According to optPBE-vdW, mercury telluride (HgTe) in #194 has an electronic density of states near the Fermi level (within about 0.2 eV) of 0.605 states/eV per atom.
At the DFT-r2SCAN level, Sr2Si3 in Cmcm shows an electronic density of states near the Fermi level (within about 0.2 eV) of 0.465 states/eV per atom.
At the DFT-PBEsol level, BaCu6As2 in #123 shows an electronic density of states near the Fermi level (within about 0.2 eV) of 0.318 states/eV per atom.
At the WC level, scandium disilicide (ScSi2) in #191 shows an electronic density of states near the Fermi level (within about 0.2 eV) of 0.606 states/eV per atom and a Fermi velocity averaged over the Fermi surface of 6.081 10⁵ m/s.
According to vdW-DF2, NbTaGe in P4/nmm has an electronic density of states near the Fermi level (within about 0.2 eV) of 0.536 states/eV per atom.
According to DFT-PBEsol, PdIn2F5 in #123 (+2% biaxial strain parallel to (001)) has an electronic density of states near the Fermi level (within about 0.2 eV) of 0.068 states/eV per atom, a ΔE vs. the undeformed cell of 0.745 meV per atom and an average in-plane stress (tensile positive) of 0.787 GPa.
According to DFT-r2SCAN, orthorhombic copper germanide (under uniaxial strain of +2.4% in the [010] direction) has an electronic density of states near the Fermi level (within about 0.2 eV) of 0.260 states/eV per atom, a ΔE vs. the undeformed cell of 2.189 meV per atom and a tension-positive uniaxial stress of 2.557 GPa.
At the PBEsol+SOC level, Cs2WI6 in Fm-3m shows an electronic density of states near the Fermi level (within about 0.2 eV) of 0.920 states/eV per atom.
According to DFT-PBEsol, V4NbGa3 in #139 has an electronic density of states near the Fermi level (within about 0.2 eV) of 1.287 states/eV per atom.
According to r2SCAN+D3(BJ)-ATM+SOC, LaYSbBi in R3m (-1% uniaxial strain along [11-20]) has an electronic density of states near the Fermi level (within about 0.2 eV) of 0.136 states/eV per atom.
At the optB88-vdW level, Ti2NbN3 in #71 ((010) plane strained biaxially by -3%, remaining dimensions unchanged) shows an electronic density of states near the Fermi level (within about 0.2 eV) of 0.418 states/eV per atom, a ΔE vs. the undeformed cell of 46.90 meV per atom and an average in-plane stress (tensile positive) of -27.09 GPa.
According to DFT-r2SCAN, ScTaRuIn in P4mm has an electronic density of states near the Fermi level (within about 0.2 eV) of 0.756 states/eV per atom and a Fermi velocity averaged over the Fermi surface of 2.356 10⁵ m/s.